{"formula": "WSSe", "sg": "Imm2", "case": "sheet, 1 layer", "xc": "PBE+D3(BJ)", "mean distance to the nearest neighbour [Å]": 2.451, "height between the outermost atoms [Å]": 3.410, "lattice constant a [Å]": 3.222, "lattice constant b [Å]": 5.573}
{"formula": "Ta3Mo3N4", "sg": "P4mm", "case": "(110) surface, 4.3 Å film", "xc": "DFT (PBEsol)", "mean distance to the nearest neighbour [Å]": 2.083, "distance between the film's outermost nuclei [Å]": 2.489, "shortest distance between two atoms [Å]": 2.027}
{"formula": "GeSiW", "sg": "Cmcm", "case": "(010)-oriented surface, 8.1 Å thick", "xc": "DFT (PBE)", "density of states within about 0.2 eV of the Fermi level [states/eV per atom]": 0.630}
{"formula": "O2SZn3", "sg": "Cmc21", "case": "(110)-oriented surface, 5.2 Å thick", "xc": "PET-OMat-S (machine-learned potential)", "surface energy [J/m2]": 0.5}
{"formula": "Si8TaTiZr2", "sg": "C222", "xc": "DFT (PBEsol)", "formation energy [eV/atom]": -0.6}
{"formula": "ordered Sn0.25Si0.25Ge0.5", "sg": "R3m", "case": "(11-20)-oriented surface, H-terminated 4.1 Å slab", "xc": "DFT-LDA", "ionization energy [eV]": 5.1}
{"formula": "rock salt SSr", "case": "(110)-oriented surface, 12.8 Å thick", "xc": "DFT-LDA", "calculated band gap [eV]": 1.9, "experimental value": "bulk SSr (Fm-3m): band gap 4.1 eV (298 K)"}
{"formula": "O2Sn", "sg": "P3121", "case": "(0001)-oriented surface, 6.3 Å thick", "xc": "DFT-LDA", "electron affinity [eV]": 6.5, "experimental value": "O2Sn (P42/mnm): electron affinity 4.8 eV"}
{"formula": "vacancy-ordered double perovskite Cs2I6Sn", "xc": "r2SCAN meta-GGA", "remark": "doubtful: it includes the strain energy of another functional's geometry", "formation energy [eV/atom]": -1.2}
{"formula": "hexagonal diamond Sn", "xc": "DFT (PBEsol)", "lattice constant a [Å]": 4.599, "lattice constant c [Å]": 7.558, "density [g/cm³]": 5.696, "mean distance to the nearest neighbour [Å]": 2.819, "shortest distance between two atoms other than H [Å]": 2.819, "experimental value": "Sn (I41/amd): density 7.2984 g/cm³ (293 K)"}
{"formula": "Ag", "case": "(11-20) slab, film thickness ~7 Å", "xc": "r2SCAN+D3(BJ)", "work function [eV]": 4.2}
{"formula": "L10 NiZn", "sg": "P4/mmm", "case": "(110)-oriented surface, 7.7 Å thick", "xc": "vdW-DF2", "remark": "doubtful: it includes the strain energy of another functional's geometry", "surface energy [J/m2]": 1.4}
{"formula": "rock-salt TaC", "sg": "Fm-3m", "case": "(001) surface, 13.4 Å film", "xc": "DFT-LDA", "surface energy [J/m2]": 2.0, "experimental value": "TaC (phase not stated): mean surface energy 1.29 J/m² (1373 K)"}
{"formula": "B2 AlIr", "sg": "Pm-3m", "case": "Zn atom occupying an Al lattice site, sublattice concentration 1/16", "xc": "LAK", "remark": "doubtful: it includes the strain energy of another functional's geometry", "substitution energy [eV]": 0.9}
{"formula": "Nb", "sg": "Im-3m", "case": "(311)-oriented surface, 5.5 Å thick", "xc": "PET-OMAD-S (machine-learned potential)", "surface energy [J/m2]": 2.6, "experimental value": "Nb (Im-3m): mean surface energy 2.1 J/m² (high temperature, near melting point)"}
{"formula": "As3F3Ni2P2", "sg": "Cm", "xc": "rev-vdW-DF2", "lattice constant a [Å]": 6.200, "lattice constant b [Å]": 9.575, "lattice constant c [Å]": 6.572, "density [g/cm³]": 3.936, "mean distance to the nearest neighbour [Å]": 2.002, "β of the conventional cell [°]": 94.20}
{"formula": "AuCuSb2", "sg": "P-3m1", "xc": "PET-OMAD-S (machine-learned potential)", "elastic constant C44 [GPa]": 24.54, "Poisson's ratio (Hill average)": 0.380, "longitudinal speed of sound in a polycrystal [km/s]": 3.504, "transverse speed of sound in a polycrystal [km/s]": 1.543, "elastic Debye temperature [K]": 188.3}
{"formula": "Cd6S3SeTe2", "sg": "P31m", "xc": "HSE03", "calculated band gap [eV]": 1.0}
{"formula": "ordered GaP0.5Sb0.5", "sg": "P3m1", "case": "(11-20)-oriented surface, 4.1 Å thick", "xc": "MACE-MPA-0 (machine-learned potential)", "surface energy [J/m2]": 0.4}
{"formula": "zinc blende SZn", "xc": "DFT (PBE)", "lattice constant a [Å]": 5.445, "density [g/cm³]": 4.009, "mean distance to the nearest neighbour [Å]": 2.358, "shortest distance between two atoms [Å]": 2.358, "experimental value": "a = 5.4 Å (sphalerite 3C, cubic cell), density 4 g/cm³ (sphalerite, specific gravity)"}
{"formula": "H3ISr2", "sg": "P-3m1", "case": "(11-20)-oriented surface, 10.6 Å thick", "xc": "DFT-LDA", "remark": "doubtful: it includes the strain energy of another functional's geometry", "surface energy [J/m2]": 0.6}
{"formula": "S7Sn3TeTi", "sg": "R3m", "case": "neutral S monovacancy (site 3 of 3), supercell of 24 atoms", "xc": "DFT (PBE)", "calculated gap between filled and empty levels [eV]": 0.000}
{"formula": "MnCoPdNi5", "sg": "P4/mmm", "xc": "DFT (PBEsol)", "net magnetic moment [μB/atom]": 1.1}
{"formula": "CuNi2", "sg": "P-3m1", "xc": "DFT-LDA", "remark": "doubtful: it includes the strain energy of another functional's geometry", "formation energy [eV/atom]": 0.1}
{"formula": "antifluorite Mg2Sn", "sg": "Fm-3m", "case": "(111) surface, 3.9 Å film", "xc": "DFT (PBE)", "electron affinity [eV]": 3.4}
{"formula": "InAl4P3As2", "sg": "R3m", "case": "(11-20) surface, 6.0 Å film", "xc": "LAK", "remark": "doubtful: it includes the strain energy of another functional's geometry", "surface energy [J/m2]": 0.9}
{"formula": "Ge3Si2Sn", "sg": "Cmc21", "xc": "GFN1-xTB (tight binding)", "shear modulus (Hill average) [GPa]": 32.82, "Young's modulus (Hill average) [GPa]": 86.01, "highest zone-centre vibration of the computed cell [cm⁻¹]": 351.5, "energy of mixing from SiGe and SnGe in the P63mc structure [meV/atom]": -45.70}
{"formula": "Cd3Sc", "case": "(0001) slab, film thickness ~7 Å", "xc": "DFT (PBE)", "work function [eV]": 4.0}
{"formula": "Cd2S5SeTe2Zn6", "sg": "Cmm2", "xc": "PET-OMat-S (machine-learned potential)", "bulk modulus [GPa]": 55}
{"formula": "AuSb2Sn2", "sg": "Aea2", "xc": "SevenNet-l3i5 (machine-learned potential)", "remark": "without LO-TO splitting", "highest zone-center phonon frequency [cm-1]": 115}
{"formula": "BiSbYb", "sg": "Amm2", "case": "(010)-oriented surface, 9.1 Å thick", "xc": "r2SCAN meta-GGA", "remark": "doubtful: it includes the strain energy of another functional's geometry", "surface energy [J/m2]": 0.8}
{"formula": "glaserite-type Cr2K3NaO8", "xc": "HSEsol", "calculated widest gap near the Fermi level [eV]": 4.394, "calculated gap between filled and empty levels [eV]": 4.394}